DFT results

Calculations on barium selenite (BaSeO3) (space group Pm-3m) with r2SCAN+rVV10 yield a magnetic moment of 0.00 μB/atom.
Calculations on TcOs3 (space group P63/mmc) with r2SCAN yield a formation energy per atom of -0.08 eV per atom.
With PBEsol, harmonic, we obtain for YTcSi (space group P4/nmm) (element: Y) a 1D u_rms (Y, 298 K, PBEsol) of 0.091 Å.
Calculations on LiYCu2P2 (space group P-3m1) with r2SCAN yield a ρph(300 K) along the best-conducting direction (r2SCAN) of 37.66 micro-ohm cm and a phonon-limited mass resistivity at 300 K of 202.2 μΩ cm g/cm³.